Q: What does r2SCAN give for monoclinic Al₂Ga₂Sr₂TeS₇ (Cm) (uniaxial strain ε = -2.4% along [100])?
A: The average transverse strain is 0.513 %.

Task: estimate the r2SCAN result for tetragonal ZnBa₄O₅ (I4).
Answer: calculated band-gap energy 2.92 eV

Q: What does PBEsol give for tetragonal YBa₂O₄ (I4/mmm) (remark: without LO-TO splitting)?
A: The top zone-centre optical mode is 536 cm-1.

Task: estimate the PET-OMat-S (machine-learned potential) result for orthorhombic Co₆TiZr₂Sc₃ (Cmmm).
Answer: bulk modulus B_0 121 GPa

Task: estimate the PBEsol result for Ag2CdSiSe3Te (Cm) (+1.5% biaxial strain in the (100) plane).
Answer: lowest zone-center optical phonon frequency (negative if imaginary) 26.66 cm-1

Task: estimate the r2SCAN result for rhombohedral Sr₄N₂BrI (R-3m).
Answer: lowest zone-center optical phonon frequency (negative if imaginary) 43.53 cm-1, relative permittivity ε_r (electronic contribution, averaged over directions) 4.774, directionally averaged long-wavelength refractive index 2.185 and n_e − n_o -0.032

Q: What does PBEsol give for cubic Ga₂PdF₆ (Fm-3m)?
A: The electron effective mass is 1.37 m_e.

Q: What does HSE06 give for tetragonal molybdenum(IV) oxide (P4₂/mnm) (same cell size and shape as VO₂)?
A: The calculated band-gap energy is 0.00 eV.

Task: estimate the MACE-MPA-0 (machine-learned potential) result for cubic TaCrSrBaO₆ (F-43m) (remark: not the ground state).
Answer: cell volume per atom 13.3 Å^3/atom

Task: estimate the HSE06 result for triclinic Sn₂CdMgP₂As₂ (P1) (uniaxial strain ε = +1.5% along [100]).
Answer: first-shell Cd bond distance (max.) 2.677 Å and average transverse strain -0.528 %

Task: estimate the PBEsol result for AlBNP (P3m1) (-3% uniaxial strain along [1-100]) (remark: without LO-TO splitting).
Answer: top zone-centre optical mode 864 cm-1

Q: What does PBEsol give for tetragonal Au₂BaO₂ (I4₁/amd)?
A: The heat of formation is -1.15 eV atom⁻¹.

Q: What does PET-OMat-S+D3(BJ) (machine-learned potential) give for rhombohedral Ga₅P₂As₂Sb (R3m) (at a pressure of 3 GPa)?
A: The cell volume per atom is 22.0 Å^3/atom.

Q: What does PBEsol give for rhombohedral CsClI₆ (R-3m)?
A: The bulk modulus B_0 is 10 GPa.

Q: What does r2SCAN+SOC give for LaInSi2 (P-3m1) (-4.5% biaxial strain in the (11-20) plane)?
A: The average DOS within approximately ±0.2 eV of the Fermi level is 0.307 states/eV per atom, the total energy per atom referenced to zero strain is 37.81 meV atom⁻¹ and the mean in-plane normal stress in the tension-positive convention is -5.740 GPa.

Q: What does PBEsol give for Pb4CdS5 (R-3m)?
A: The lowest zone-center optical phonon frequency (negative if imaginary) is 35.07 cm-1.

Q: What does PET-OMat-S+D3(BJ) (machine-learned potential) give for cubic TlLiC (F-43m)?
A: The bulk modulus B_0 is 88 GPa.

Task: estimate the HSE06 result for B1 vanadium(IV) carbide.
Answer: average DOS within approximately ±0.2 eV of the Fermi level 0.409 states/eV per atom and average Fermi velocity 6.380 10⁵ m/s

Task: estimate the r2SCAN result for rhombohedral PbK₂Se₂O₈ (R-3m) (-2.4% (11-20) biaxial strain).
Answer: cell volume per atom 14.9 Å^3/atom

Q: What does HSE06 give for trigonal Mo₃WS₆Te₂ (P3m1) (remark: doubtful: it includes the strain energy of another functional's geometry)?
A: The heat of formation is -0.69 eV atom⁻¹.

Q: What does PBEsol give for tetragonal InCuNiPd (I-4m2)?
A: The lowest zone-center optical phonon frequency (negative if imaginary) is 146.0 cm-1, the phonon-induced electrical resistivity parallel to the basal plane at 300 K is 5.468 micro-ohm cm, the phonon resistivity ρ_ph parallel to c at T = 300 K is 2.632 micro-ohm cm, the λ_e-ph is 0.133 and the electron mean free path λ (300 K) is 26.74 nm.

Task: estimate the PBEsol result for trigonal Cu₃LiNi₈ (P-3m1).
Answer: stiffness matrix element C13 98.44 GPa, stiffness matrix element C33 344.7 GPa, stiffness matrix element C44 64.98 GPa, maximum zone-centre vibrational frequency of the computational cell 474.6 cm-1, largest on-site spin moment 0.436 Bohr magnetons and enthalpy of mixing ΔH_mix from the P-3m1 end members Ni₂Cu and Ni₂Li -16.05 meV atom⁻¹

Task: estimate the HISS+SOC result for tetragonal Bi₂Ca₂RbCs (P4mm).
Answer: calculated band-gap energy 1.22 eV

Task: estimate the optB88-vdW result for Ta4Ge3Sn (Pm).
Answer: heat of formation 0.19 eV atom⁻¹

Task: estimate the vdW-DF2 result for orthorhombic Mn₃HgSTe₃ (Amm2) (same cell size and shape as HgZn₃STe₃).
Answer: net spin moment 1.80 μB/atom

Q: What does SevenNet-0+D3(BJ) (machine-learned potential) give for monoclinic potassium nitrite (C2)?
A: The heat of formation is -1.06 eV atom⁻¹.
In experiments on KNO2 (rhombic), the formation enthalpy is -88.39 kcal/mol (298 K).

Task: estimate the optB88-vdW result for triclinic AuZrCl₆ (P-1) (-2% (010) biaxial strain).
Answer: cell volume per atom 24.7 Å^3/atom

Q: What does PBEsol give for rhombohedral TiPbSc₂O₆ (R3) (+3.6% (0001) biaxial strain, out-of-plane dimension fixed) (remark: without LO-TO splitting)?
A: The top zone-centre optical mode is 611 cm-1.

Task: estimate the HSE06 result for MgYCo4 (F-43m) (remark: doubtful; without LO-TO splitting).
Answer: top zone-centre optical mode 273 cm-1

Task: estimate the r2SCAN result for tetragonal La₃Si₂N₃O₄ (I-4m2).
Answer: cell volume per atom 11.9 Å^3/atom

Task: estimate the r2SCAN result for monoclinic Al₂GaInN₄ (Cm).
Answer: cell volume per atom 11.8 Å^3/atom

Task: estimate the PBEsol result for Sr2Rh (Fm-3m).
Answer: cell volume per atom 31.2 Å^3/atom